Simulation summary

gas-phase reaction La(vinyl)3 → LaH(vinyl)2 + C2H2 by transition-state theory on PBE0-D3(BJ) (remark: not checked against measurements; the saddle lies below the separated products) → log10 of the high-pressure rate constant in s⁻¹ (200 °C) -6.1, log10 of the high-pressure rate constant in s⁻¹ (300 °C) -2.1, log10 of the high-pressure rate constant in s⁻¹ (400 °C) 0.5
hafnon (HfSiO4), Ga_i migration, path: the lowest for long-range travel along one line, charge +1 by r²SCAN (remark: it may have changed its form; not checked against measurements) → migration barrier at -1% strain under uniaxial stress along [100] in the most favourable orientation 0.214 eV, migration barrier at +1% strain under uniaxial stress along [100] in the most favourable orientation 0.183 eV